First-principles data

lithium rhenium oxide (LiReO4) (space group #186); HSE; computed smallest direct gap 5.98 eV
potassium aluminum tantalum oxide (KAl2TaO6) (space group #12); HSE; computed smallest direct gap 4.55 eV
lithium ruthenium oxide (LiRuO3) (space group #148); HSE; computed smallest direct gap 2.60 eV
anti-K2NiF4-type Ca4Sb2O; HSE; computed smallest direct gap 1.84 eV